Calculated properties

Task: estimate the LDA result for ordered In0.25Ga0.75Sb (P-43m, #215).
Answer: ΔH_mix relative to InSb (F-43m) and GaSb (F-43m) 12.06 meV per atom

Q: What does PBE+D4 give for a sheet of HAlSO?
A: The theoretical electronic band gap is 4.07 eV.

Task: estimate the PBE+D3(BJ) result for BiF5 (I4/m, #87) (remark: doubtful).
Answer: unit-cell parameter a 6.673 Å
Experiment gives it a = 6.565, c = 4.23 Å (tetragonal).

Q: What does r²SCAN give for a (100) thin film of HfSi (thickness ≈ 10 Å, Pt substituted for the outermost Hf)?
A: The WF is 4.90 eV.

Task: estimate the GGA-PBE result for Sn_{Nb} in rock salt CNb (Fm-3m, #225) (Sn doping level: 6.25%).
Answer: density of electronic states g(E) within roughly 0.4 eV on either side of the Fermi level 0.378 states/eV per atom

Task: estimate the GGA-PBEsol result for Nb_{Ti} in Mg2O6SiTi (R3, #146) (1 out of 4) (remark: doubtful).
Answer: substitutional energy 2.53 eV

Task: estimate the GGA-PBE result for As2Ga4InP3(11-20) surface (R3m, #160) (film 4.0 angstroms in thickness).
Answer: average nearest-neighbour interatomic distance 2.369 Å, distance between the top and bottom atomic planes of the slab 3.011 Å and shortest nearest-neighbor distance 2.312 Å

Q: What does GGA-PBE give for O4SiTi (I4_1md, #109) (remark: doubtful: it includes the strain energy of another functional's geometry)?
A: The ΔH_mix relative to TiO2 (P42/mnm) and SiO2 (P42/mnm) is 74.52 meV per atom.

Q: What does PBE+D3(BJ) give for a 2D form of In4SSeTe2 (Pm, #6) (2L)?
A: The electron band mass is 0.17 m_0.

Q: What does LDA give for ordered Mg0.5Zn0.5O(11-20) surface (R3m, #160) (film 6.5 angstroms in thickness) (remark: doubtful: it includes the strain energy of another functional's geometry)?
A: The surface formation energy is 1.35 J/m2.

Q: What does r²SCAN give for Cd_{Al} (next to 9 Al and 2 Ru) in Al12CuRu (Amm2, #38) (1 out of 48)?
A: The density of electronic states g(E) within roughly 0.4 eV on either side of the Fermi level is 0.373 states/eV per atom.

Q: What does r²SCAN give for a (010) thin film of In2Mg (~9 Å slab cut parallel to the {001} planes of the tetragonal parent structure)?
A: The WF is 4.03 eV.